Calculated properties

B incorporated on the Ga sublattice (B_{Ga}) in wurtzite GaN in No. 186 (neutral charge state) was studied in DFT (r2SCAN), where its on-site force constant of B (in any direction) equals 15.8 eV/Å².
Within DFT (r2SCAN), an O atom (bonded to 3 In and 1 Zn at 2.00 to 2.31 Å) in amorphous phase of In-Ga-Zn-O with 5:1:3 cation stoichiometry (defect-free, melt-quenched sample 2) (remark: such values missed their lab check; a learned potential made the glass) is found to have a quadrupole coupling C_Q of ¹⁷O of -2.10 MHz and a field-gradient asymmetry η of 0.42.
The reaction O-H* + SiMe3(NEt2) → O-SiMe2(NEt2)* + CH4 (first ligand exchange) on α-cristobalite SiO2(101) with 4.9 single silanols per nm² (1.63 nm² cell) was studied in transition-state theory on rev-vdW-DF2//r2SCAN+rVV10 (remark: r2SCAN+rVV10 missed its lab check on barriers), where its log10 of the rate constant of crossing the barrier in s⁻¹ (from the adsorbed state, 100 °C) equals -11.5, its log10 of the rate constant of crossing the barrier in s⁻¹ (from the adsorbed state, 200 °C) equals -6.3, its log10 of the rate constant of crossing the barrier in s⁻¹ (from the adsorbed state, 300 °C) equals -2.9 and its log10 of the rate constant of crossing the barrier in s⁻¹ (from the adsorbed state, 400 °C) equals -0.5.
Within HSE06 on r2SCAN+rVV10 geometries, the α-PbO2 phase of TiO2 with 1 Y substituting for Ti and 1 F for O per 8-formula-unit cell (most stable of the configurations tested, unstressed) (remark: the same calculation in r2SCAN+rVV10 missed its lab check; the α-PbO2-type cell is partly reconstructed; these methods wrongly put other TiO2 phases below rutile; the α-PbO2-type cell's phonons weren't tested) is found to have an energy relative to the rutile phase of -11.6 meV per formula unit.
Within r2SCAN+rVV10, the reaction H(g) → H(surface) on initially bare InP(110), after adsorbing 2.7 H per nm² (1.47 nm² cell) (remark: this method missed its lab check on metals) is found to have a mean reaction energy (from zero up to this coverage) of -2.51 eV.
Within transition-state theory on rev-vdW-DF2//r2SCAN+rVV10, the reaction O-H* + Ru(EtCp)2 → O-Ru(EtCp)* + EtCpH (Ru(EtCp)2 = bis(ethylcyclopentadienyl)ruthenium) on a-TiO2 (4.1 OH/nm²) (surface cell area 1.46 nm², p = 10 Pa) (remark: this method missed its lab check on sticking probabilities; one patch of a glass that a learned potential made) is found to have a log10 of the net rate per site in s⁻¹, ignoring competing reactions (150 °C) of -10.0, a log10 of the net rate per site in s⁻¹, ignoring competing reactions (250 °C) of -7.5, a log10 of the net rate per site in s⁻¹, ignoring competing reactions (350 °C) of -6.1 and a log10 of the net rate per site in s⁻¹, ignoring competing reactions (450 °C) of -5.3.
PCl3 adsorbed on a-HfO2 (6.7 OH/nm²) (slab cell with a surface area of 1.19 nm²) was studied in transition-state theory on optB88-vdW//r2SCAN+rVV10 (remark: not checked against measurements; one patch of a glass that a learned potential made), where its Arrhenius activation energy of molecular desorption (250 °C) equals 0.76 eV, its log10 of the rate constant of molecular desorption in s⁻¹ (150 °C) equals 7.2, its log10 of the rate constant of molecular desorption in s⁻¹ (250 °C) equals 9.0, its log10 of the rate constant of molecular desorption in s⁻¹ (350 °C) equals 10.1 and its log10 of the rate constant of molecular desorption in s⁻¹ (450 °C) equals 10.9.
Within PBE0-D3(BJ), the gas-phase reaction Zr(OMe)4(OH2) → Zr(OMe)4 + H2O is found to have a Zr-O distance to the leaving ligand in the reactant of 2.442 Å, a total Wiberg-Mayer bond order to the leaving ligand of 0.21, a relaxed force constant of the bond that breaks of 47 N/m, a Bader charge on the leaving ligand in the reactant of 0.03 e and an electronic dissociation energy to unrelaxed fragments of 73 kJ/mol.
Within a mean-field microkinetic model on RPBE//rev-vdW-DF2 (worse than guessing on published processes), thermal ALD of Ir on Ir(111) from IrCp(CO)2, then chd (doses: 10 Pa for 2 s then 100 Pa for 10 s, with 5 s purges, chd: 1,3-cyclohexadiene) (remark: this model missed its lab check; the precursor already loosens a ligand as it lands; the model has no sink for the precursor's carbon, so any that stays limits growth; no growth of Ir; that may be false, as this functional puts deposition too far uphill; not yet steady) is found to have a net Ir growth per cycle (300 °C) of 0.00 atoms/nm².
Within HSE06 on r2SCAN geometries, an In atom (bonded to 6 O; 3.38 Å from the defect) at an O vacancy holding two H (charge +2; as one H on metal and a hydroxyl; the missing O was bonded to 1 In, 1 Ga and 2 Zn; nearest metals Ga at 1.8 Å, Zn at 2.1 Å, In at 2.5 Å, Zn at 2.9 Å and Zn at 3.5 Å) in amorphous In-Ga-Zn oxide (In:Ga:Zn = 4:2:3) (remark: such values missed their lab check, which had only other elements; a learned potential made the glass) is found to have a quadrupole coupling C_Q of ¹¹⁵In of -144 MHz.
Within r2SCAN-D4//ωB97X-D3(BJ), the exchange reaction RuF5(g) + BH3(g) → RuHF4(g) + BH2F(g) (remark: not checked against measurements) is found to have a reaction enthalpy at 298 K of -211.9 kJ/mol.
Within scalar-relativistic r2SCAN, a pair of neutral Al and Pb atoms in vacuum (ΔE = E_pair − ΣE_atom, lowest electronic state identified) (remark: not checked against measurements) is found to have an interaction energy (0.25 Å apart) of 9995.7 eV, an interaction energy (0.3 Å apart) of 6427.7 eV, an interaction energy (0.35 Å apart) of 4345.2 eV, an interaction energy (0.4 Å apart) of 3041.1 eV, an interaction energy (0.45 Å apart) of 2174.3 eV and an interaction energy (0.5 Å apart) of 1583.8 eV.
An O atom (of a hydroxyl; neighbours In at 2.19 Å (which has 6 O), Zn at 2.24 Å (4 O), In at 2.27 Å (6 O); H at 0.991 Å; 0.99 Å from the defect) at interstitial H (charge -1; as a hydroxyl; nearest metals Zn at 2.1 Å, In at 2.5 Å, In at 2.5 Å, In at 2.6 Å and In at 3.2 Å) in amorphous In-Zn-O with In:Zn = 5:1 was studied in HSE06 ΔSCF on r2SCAN geometries (remark: a learned potential made the glass; it may ionize in a larger cell; metals trap two of the electrons, and in HSE06 such forms are almost never as stable as charge +1; without the cell's charged background, about 0.2 eV higher per unit of positive charge), where its core-level O 1s binding-energy shift (relative to its element's mean in the defect-free film) equals 1.49 eV.
Within HSE06 on r2SCAN geometries, an O atom (bonded to 2 In and 1 Zn at 2.01 to 2.06 Å) in amorphous InGaZnO4 (defect-free, quenched sample 7) (remark: such values missed their lab check; a learned potential made the glass) is found to have a quadrupole coupling C_Q of ¹⁷O of 3.35 MHz.
a free-standing (001) film of 6 cation layers cut from monoclinic (P21/c) ZrO2 (at -3% biaxial strain, bare) was studied in one-shot HSE06 on r2SCAN+rVV10 orbitals and geometries (remark: not checked against measurements), where its surface energy (mean of both faces, relative to the equally strained crystal) equals 1.33 J/m², its energy relative to the bulk monoclinic (P21/c) phase without strain equals 421.5 meV per cation and its energy of the equally strained crystal that it was cut from relative to the bulk monoclinic (P21/c) phase without strain equals 70.8 meV per cation.
A free-standing 1.42 nm thick (111) film of Al3Sc in Pm-3m (6 atomic layers, 300 K, current along [10-1], by projection on atomic spheres) was studied in DFT (r2SCAN), where its share of the ballistic conductance (layer 1 from the top, Al/Sc) equals 18.9 %, its share of the ballistic conductance (layer 2 from the top, Al/Sc) equals 18.6 % and its share of the ballistic conductance (layer 3 from the top, Al/Sc) equals 12.5 %.
Within DFT (r2SCAN), TiN in Fm-3m (in uniaxial strain normal to (111), lateral lattice held) (remark: past the first instability in r2SCAN) is found to have a stiffness of the softest long-wavelength acoustic wave (at 15% tensile strain) of 46.3 GPa, a stiffness of the softest long-wavelength acoustic wave (at 24% tensile strain) of -41.0 GPa and a stiffness of the softest long-wavelength acoustic wave (at 36% tensile strain) of -124.0 GPa.
Interstitial As in B4C in Cm was studied in DD-RSH-CAM (remark: a lower state may be missing; a further charge may be stable; the guest may have taken a host atom's site; this method missed its lab check), where its highest stable charge equals 3 e.
CH3N(C)CH2CCH on Ni(111) was studied in RPBE//rev-vdW-DF2 (remark: the same calculation in rev-vdW-DF2 missed its lab check), where its formation energy (against CH4(g), NH3(g) and H2(g)) equals 6.98 eV.
gaseous MoCl(NMe2)4 was studied in PBE0-D3(BJ), where its Mo-Cl distance (centre to ligand) equals 2.481 Å, its shortest Mo-N distance (centre to ligand) equals 1.935 Å, its longest Mo-N distance (centre to ligand) equals 1.966 Å, its intrinsic atomic orbital charge on the central Mo equals 1.39 e and its Bader charge on the central Mo equals 2.20 e.
A Cl atom (bonded to Bi; one of 3 alike) of gaseous bismuth trichloride (BiCl3) (isolated molecule) was studied in PBEsol ΔSCF on r2SCAN+rVV10 geometries (remark: its lab check passed, but lacked some of these elements), where its core-level Cl 2p3/2 binding energy (from the vacuum level, calibrated to one measured line) equals 205.42 eV and its core-level Cl 2p3/2 binding-energy shift (relative to Cl bonded to H in gaseous HCl) equals -1.97 eV.
Within DFT (r2SCAN), Ge:In (Fd-3m, 3.12 at.% substitutional, N_In = 1.4×10²¹ cm⁻³) (periodic dopants in charge state q = 0, undoped lattice parameters from r2SCAN, w/o SOC, CB edge taken as E_c(L)) (remark: not checked against measurements) is found to have a number of free holes per dopant of 1.
An O atom (in CHO2; bonded to C; accepting an H bond from O) of reacted HCOOH (split into CHO2 (on Al) and H (on O)) on clean (0001) face of Al2O3 in the alpha phase (at a coverage of 0.73/nm²) was studied in HSE06 ΔSCF on r2SCAN+rVV10 geometries (remark: other products may be lower), where its core-level O 1s binding energy (from the vacuum level of the adsorbate-free surface, calibrated to one measured line) equals 536.78 eV and its core-level O 1s binding-energy shift (relative to the substrate's own line) equals 1.55 eV.
Within r2SCAN+rVV10 with its own Born charges and ε∞, Y/W co-substituted anatase TiO2 with 2 Y and 1 W on the Ti sublattice per 8 f.u. (stress-free P1 cell, most stable atomic arrangement found, axes from the ideal anatase lattice (a ≤ b), evaluated for a single domain at 0 K with strain clamped) (remark: this method missed its lab check; the anatase cell is partly reconstructed; functionals disagree over twofold along one direction) is found to have a static permittivity along a of 29.6, a static permittivity along b of 36.7 and a static permittivity along c of 16.2.